Q: What does HSE06 give for RbBa2Sr2Ca2H5S4 (Ccce)?
A: The calculated direct band gap is 3.25 eV.